DFT results

r2SCAN run on Pd6SnAs (P4/mmm) finished: electrons per atom (filled shells, Pd 4d) = 9.3, band centre from the Fermi level (filled shells, Pd 4d) = -3.05 eV, electrons per atom (filled shells, Sn 5s) = 1.4, band centre from the Fermi level (filled shells, Sn 5s) = -8.00 eV, electrons per atom (filled shells, Sn 5p) = 2.4, band centre from the Fermi level (filled shells, Sn 5p) = -4.64 eV
r²SCAN+rVV10 run on monoclinic MnRb3S3 (P2_1/c) finished: mean Bader basin volume (Rb) = 28.8 Å³, mean Bader basin volume (Mn) = 12.4 Å³, mean Bader basin volume (S) = 36.8 Å³
r²SCAN+rVV10 shifted to the HSE06 gap run on monoclinic ScCd2RbBr8 (C2/m) finished: refractive index at 589 nm (along b) = 1.91, refractive index at 589 nm (nearly perpendicular to the bc plane) = 1.92, refractive index at 589 nm (at 5° from c) = 1.96
r2SCAN run on monoclinic HgCu2GeTeS3 (Cm) finished: electron density of states mass = 0.082 m_e, effective density of conduction states at 300 K = 5.9e+17 per cm³, distance to the next conduction band = 1.88 eV, hole mass = 0.84 m_e, hole density of states mass = 1.7 m_e, effective density of valence states at 300 K = 5.7e+19 per cm³